the (10-11) Cu2AuVSe4 surface (P-3m1, No. 164) was studied in r²SCAN, where its surface energy equals 0.4 J/m².
the (100) ordered ZnSn0.5Si0.5As2 surface (I-4, No. 82) was studied in r²SCAN, where its surface energy equals 0.8 J/m².
Within r2SCAN+rVV10, the (211) surface of Bi2Ta3Te5 (I-43m) (remark: may be polar) is found to have a surface energy of 1.0 J/m².
the (121) CaAu2 surface (Imma, No. 74) was studied in GGA-PBEsol, where its surface energy equals 0.8 J/m².
the (11-20) ordered K1.5Na0.5BeF4 surface (P-3m1, No. 164) was studied in r²SCAN, where its surface energy equals 0.4 J/m².
the (112) ordered Cd0.5Zn0.5I2 surface (I41cd, No. 110) was studied in r2SCAN+rVV10, where its surface energy equals 0.2 J/m².
Within r²SCAN, the (101) orthorhombic perovskite NaSbO3 surface (remark: may be polar) is found to have a surface energy of 1.6 J/m².
the (110) Li3La3Bi4 surface (I-43d, No. 220) was studied in r²SCAN, where its surface energy equals 0.5 J/m².